amorphous SiO2 with 4.1 OH groups/nm², C atom (in a molecule with no bond to the surface; bonded to 3 H and C; one of 3 alike) of intact adsorbed tBuCOOH, at a coverage of 0.69/nm² | HSE06 ΔSCF on r2SCAN+rVV10 geometries (remark: not checked against measurements; one small patch, and a learned potential made the glass; the surface is metastable, as it has a lower form) | core-level C 1s binding-energy shift (relative to C bonded to 3 H and C in gaseous tBuCOOH): -0.59 eV
ZrNi2Si2 (space group I4/mmm) | r2SCAN with spin–orbit coupling (remark: not checked against measurements) | total Fermi surface area, summed over both spins: 31.5 Å⁻² | mean Fermi velocity vF: 5.61 ×10⁵ m/s | electronic density of states at the Fermi energy, N(EF): 0.512 states/(eV atom)
Hf-site Gd at the (011) head-to-tail 90° domain boundary in ferroelectric Pca21 HfO2, one defect of charge -1 per 74 Å² of twin boundary, at (0.5, 0.5, 0) in the nonpolar parent cell, b and c swapped across the boundary by (a,c,b) | LDA on r2SCAN+rVV10 geometries (remark: not checked against measurements; the two domains differ here, though by symmetry they shouldn't; the periodic cell distorts the wall's potential step; uncorrected for its images' field, which can attract the wall) | magnitude of the defect energy difference between the two domains: 0.031 eV
rutile-phase TiO2 containing 1 Sb in place of Ti and 1 N in place of O per 8 formula units, most stable configuration found, fully relaxed cell, orthorhombic Imm2, parent rutile axes with a ≤ b | PBEsol (remark: not checked against measurements) | lattice parameter along the a axis: 4.617 Å | b-axis length: 4.617 Å | cell length c: 2.979 Å | cell volume per formula unit: 31.75 Å³ | maximum angular distortion of the unit cell from 90°: 0.2 deg
amorphous form of InGaZnO4, Zn atom (neighbours O at 1.86, 1.87 and 1.92 Å; nearest metal Zn at 3.08 Å; 2.21 Å from the defect) at an O vacancy (charge +2; the missing O was bonded to 1 In, 1 Ga and 1 Zn; nearest metals In at 2.1 Å, Zn at 2.2 Å, Ga at 2.4 Å, Zn at 2.9 Å and Zn at 3.0 Å) | r2SCAN ΔSCF (remark: not checked against measurements; a learned potential made the glass; without the cell's charged background, about 0.2 eV higher per unit of positive charge) | zinc 2p core-level binding energy minus its mean value in the film without defects: 0.53 eV
a-In–Ga–Zn–O with cation ratio In:Ga:Zn = 3:2:1, O atom (bonded to 1 In, 2 Ga and 1 Zn; 2.89 Å from the defect) at an O vacancy holding one H (charge -1; as H on metal; the missing O was bonded to 2 In and 2 Ga; nearest metals In at 2.0 Å, In at 2.3 Å, Ga at 2.3 Å, Ga at 2.3 Å and In at 2.9 Å) | r2SCAN (remark: such values missed their lab check; a learned potential made the glass; it may ionize in a larger cell; metals trap two of the electrons, and in HSE06 such forms are almost never as stable as charge +1) | ¹⁷O quadrupolar coupling constant C_Q: 3.07 MHz | electric-field-gradient (EFG) asymmetry η: 0.20
cleavage of fluorine from surface-bound SiClF2, with SiClF and F both staying adsorbed, on NbSi2(10-12) terminated by silicon | harmonic transition-state theory on rev-vdW-DF2 (remark: this method missed its lab check on barriers) | log10 of the forward rate constant in s⁻¹ at 200 °C: 9.9 | log10 of the forward rate constant in s⁻¹ at 300 °C: 10.4 | log10 of the forward rate constant in s⁻¹ at 400 °C: 10.7 | base-10 logarithm of the per-site reverse rate constant in s⁻¹ at 300 °C and unit coverages: 12.3
elementary step BH2N(CH3)2* + * → N(CH3)2* + BH2* on Mo(321) | r2SCAN+rVV10//rev-vdW-DF2 (remark: the same calculation in rev-vdW-DF2 missed its lab check) | energy barrier for the surface reaction from the adsorbed initial state: 0.94 eV | apparent activation energy relative to the gas-phase reactant: -1.72 eV